Computed values

Hf₄Zn₅GaAl₆ in Fmmm, intermediate defect pair | r²SCAN+SOC (remark: doubtful: the average over energy may be far from the value at the Fermi level itself, and can even change the other way) | density of states within about 0.4 eV of the Fermi level 0.259 states/eV per atom
Ta₂WVS₈ in P-6m2, bismuth at the tantalum position, site fraction 1/6 | DFT (PBEsol) | density of states within about 0.4 eV of the Fermi level 0.408 states/eV per atom | spin polarisation near the Fermi level -8.92 % | largest spin moment on one atom 0.964 μB
AuAg₁₄Bi in Amm2, neutral silver monovacancy (site 3 of 7), 32-atom host supercell | hybrid DFT (HSE06) | density of states within about 0.4 eV of the Fermi level 0.256 states/eV per atom
RhZnSn in F-43m, neutral Rh-on-Zn antisite, 24-atom cell | r²SCAN+SOC | density of states within about 0.4 eV of the Fermi level 0.526 states/eV per atom
FePt₂Ni in P4/mmm, silver at the nickel position, site fraction 1/8 | DFT (r2SCAN) | density of states within about 0.4 eV of the Fermi level 0.632 states/eV per atom | spin polarisation near the Fermi level -58.71 % | net spin moment of the cell 40.75 μB | largest spin moment on one atom 3.526 μB
Ta₃Nb₂TiC₆ in P1, neutral carbon monovacancy (site 3 of 6), 24-atom host supercell | hybrid DFT (HSE06) (remark: doubtful: the average over energy may be far from the value at the Fermi level itself, and can even change the other way) | density of states within about 0.4 eV of the Fermi level 0.258 states/eV per atom
HfCoAl5 in P4/mmm | mBEEF | density of states within about 0.4 eV of the Fermi level 0.321 states/eV per atom
TiV5 in P2/m | DFT (r2SCAN) | density of states within about 0.4 eV of the Fermi level 1.579 states/eV per atom | shear modulus (Hill average) 26.75 GPa | Young's modulus (Hill average) 76.29 GPa | Poisson's ratio (Hill average) 0.426 | longitudinal speed of sound in a polycrystal 5.864 km/s | transverse speed of sound in a polycrystal 2.106 km/s
In₅Sn₂Bi₅ in C2/m | DFT (PBEsol) | density of states within about 0.4 eV of the Fermi level 0.516 states/eV per atom
Ti₂GaC in R3m, boron at the carbon position, site fraction 1/7 | DFT (r2SCAN) | density of states within about 0.4 eV of the Fermi level 0.410 states/eV per atom
PdSe2 in Pa-3, Sn substituting for Pd, 1 in 8 | optB88-vdW | density of states within about 0.4 eV of the Fermi level 0.575 states/eV per atom
MnCoP₆ in C2/m | hybrid DFT (HSE06) | density of states within about 0.4 eV of the Fermi level 0.058 states/eV per atom | spin polarisation near the Fermi level -79.36 % | largest spin moment on one atom 2.176 μB
TiWN₂ in P3m1, neutral antisite titanium on the tungsten sublattice (site 1 of 2), 32-atom host supercell | DFT (PBEsol) | density of states within about 0.4 eV of the Fermi level 0.545 states/eV per atom
Pd₅AuIn₆ in P2/m, neutral antisite gold on the palladium sublattice (site 1 of 3), 24-atom host supercell | hybrid DFT (HSE06) (remark: doubtful) | density of states within about 0.4 eV of the Fermi level 0.254 states/eV per atom
Sr₂Pd₂In₃ in C2/m | HISS | density of states within about 0.4 eV of the Fermi level 0.413 states/eV per atom
Ti₄N in Pm-3m | DFT (PBEsol) | density of states within about 0.4 eV of the Fermi level 0.984 states/eV per atom | shear modulus (Hill average) 90.33 GPa | Young's modulus (Hill average) 230.3 GPa | elastic constant C11 281.9 GPa | elastic constant C12 114.9 GPa | elastic constant C44 95.20 GPa
Sr₂Pt₄Ga₃Bi in C222, zinc at the gallium position (4-fold site), site fraction 1/9 | DFT (r2SCAN) | density of states within about 0.4 eV of the Fermi level 0.421 states/eV per atom
MoCoNiSi₃ in Pm | SCAN+rVV10 | density of states within about 0.4 eV of the Fermi level 0.486 states/eV per atom
Be2Nb3 in P4/mbm, Mo substituting for Nb (12-fold site), 1 in 18 | DFT (r2SCAN) | density of states within about 0.4 eV of the Fermi level 0.840 states/eV per atom
ScMn₄Al₈ in I4/mmm, neutral manganese monovacancy, 26-atom host supercell | DFT (PBEsol) | density of states within about 0.4 eV of the Fermi level 0.698 states/eV per atom
Ta₃W₃Mo in Cm, bismuth at the tungsten position (site 1 of 3), site fraction 1/12 | DFT (r2SCAN) | density of states within about 0.4 eV of the Fermi level 0.639 states/eV per atom
Y₃PS₂ in P-3m1, neutral antisite sulfur on the phosphorus sublattice, 24-atom host supercell | DFT (r2SCAN) | density of states within about 0.4 eV of the Fermi level 0.379 states/eV per atom
Sc₉ZrAl₂ in P4/mmm | hybrid DFT (HSE06) | density of states within about 0.4 eV of the Fermi level 0.934 states/eV per atom
PtSeTe in P-3m1, Bi substituting for Te, 12.5% Bi | r²SCAN+D3(BJ) | density of states within about 0.4 eV of the Fermi level 0.271 states/eV per atom